Calculated properties

[optB88-vdW] orthorhombic WNb2ReS8 (Pmm2): electronic density of states near the Fermi level (within about 0.4 eV) = 0.272 states/eV per atom
[rVV10] orthorhombic AlB3Sb4 (Amm2): atomic volume = 25.9 A^3/atom
[r²SCAN] HfMoTe4, sheet: lattice parameter a = 3.715 Å, b = 6.432 Å, average nearest-neighbor distance = 2.783 Å, geometric thickness (center to center of the outermost atoms) = 3.811 Å, minimum distance from Hf to its nearest neighbors = 2.837 Å, distance from hafnium to the furthest atom in its first coordination sphere = 2.939 Å
[B3PW91] monoclinic PbCdS2 (Cm): calculated minimum direct band gap = 2.194 eV
[GGA-PBE] tetragonal Pt4AgAuIn2 (P4/mmm): electronic density of states near the Fermi level (within about 0.2 eV) = 0.214 states/eV per atom
[SevenNet-l3i5+D3(BJ) (machine-learned potential)] tetragonal ordered PbHf0.5Zr0.5O3 (P4mm), +0.8% isotropic strain within the (110) plane: atomic volume = 14.7 A^3/atom
[PBE+D3(BJ)] monoclinic NbSnS2Se2 (P2/m), -2.4% equibiaxial strain in (100), other strain components zero (remark: doubtful): strain energy per atom = 12.41 meV atom⁻¹
[GGA-PBE] AlGaF6 (R-3), +0.75% biaxial strain in the (0001) plane: atomic volume = 12.1 A^3/atom